Simulation summary

## a-Al2O3 (7.2 OH/nm²), reaction CF3COOH → O2CCF3* + H*, lateral cell area: 1.11 nm²
ωB97M-V//r²SCAN+rVV10 results
remark: not checked against measurements; one patch of a glass that a learned potential made; other bonds change too; the product is barely a minimum; the slab has a lower form
ΔE_r for forming the adsorbed products from the non-interacting reactants: -1.22 eV

## hydrogenated amorphous Si network (H12Si108) in which 10% of the atoms are H, reaction Si-H + HF → Si-F + H2 of one molecule with one Si-H bond, at one 1.49 Å bond picked for a low transition state, with the attacked Si bonded to H at 1.49, H at 1.49, Si at 2.30 and Si at 2.30 Å, and the leaving H to Si at 1.49 Å, the 1st of 2 such
rev-vdW-DF2 on r²SCAN+rVV10 geometries results
remark: the same calculation in r2SCAN+rVV10 missed its lab check on reaction energies; a learned potential made the glass; some cells of the glass have a lower form
reaction energy E_rxn (w.r.t. the isolated molecule and bare glass, by-product outgassed, negative if downhill): -0.94 eV